Computed values

Compound; Space group; Theory; Result
BaSr3Pt; Cmc21, orthorhombic; r2SCAN+rVV10; "intraband plasma frequency 1.24 eV; √⟨v_F²⟩ 2.15 ×10⁵ m/s; product of electrical resistivity ρ and carrier mean free path λ 75.6 ×10⁻¹⁶ Ω m²; min. plasma freq. 1.11 eV; maximum Drude plasma frequency 1.40 eV; best-axis ρλ 59.2 ×10⁻¹⁶ Ω m²"
Nd2(C2O4)(HPO3)2·4H2O; P-1; DFT-r2SCAN; effective hole mass along a direction tilted 4° from the c axis 6.8 m_0
Sr2MgIn2; C2/m, monoclinic; DFT-r2SCAN; K_0 32 GPa
MnTeO4; P2/c, monoclinic; DFT-HSE06; "calculated E_g (direct) 1.90 eV; calculated energy gap including spin-orbit interaction 1.35 eV"
Ti3WCo2; P4/mmm, tetragonal; DFT-r2SCAN; "average QTAIM charge of Ti 1.26 e; average QTAIM charge of W -1.28 e; average QTAIM charge of Co -1.25 e"
Ag4AuO4; I4/m, tetragonal; DFT-r2SCAN; "abs. cross section per particle volume (small sphere in water, 400–700 nm) 9.5 μm²/μm³; abs. cross section per particle volume (small sphere in water, 700–1350 nm) 9.6 μm²/μm³"
MoIr5; Cmmm, orthorhombic; DFT-r2SCAN; N(E_F) with SOC 0.68 per eV per atom
Sr2In4Ga3Al; P-4m2, tetragonal; DFT-r2SCAN; "reflectivity (450 nm) 65 %; reflectivity (550 nm) 61 %; reflectivity (633 nm) 59 %; reflectivity (650 nm) 59 %"
SrAl2Po4; Cccm, orthorhombic; r2SCAN+rVV10; "⟨V_Bader⟩(Sr) 22.2 Å3; ⟨V_Bader⟩(Al) 10.1 Å3; ⟨V_Bader⟩(Po) 51.0 Å3"
Cs4BaPu3O12; R-3, rhombohedral; r2SCAN+U; enthalpy of formation -2.56 eV per atom
Ti5CuSb3; P63/mcm, hexagonal; DFT-r2SCAN; "reflectivity (450 nm) 39 %; reflectivity (550 nm) 47 %; reflectivity (633 nm) 53 %; reflectivity (650 nm) 54 %"
Ti8ON3; C2/m; DFT-r2SCAN; "Ti–N nearest-neighbor distance 2.09 Å; Ti–O nearest-neighbor distance 2.12 Å"
Ba2MoF8; C2/m; DFT-HSE06; calculated electronic band gap 2.23 eV
HgIr2O6; C2/m; DFT-r2SCAN; average on-site plus induced spin moment μ_s per Ir 1.51 μB
HfRuIr2; P4/mmm, tetragonal; DFT-r2SCAN; enthalpy of formation -0.65 eV per atom
WFe2Ni; P4/mmm, tetragonal; DFT-r2SCAN; mean atomic volume 11.9 Å³ per atom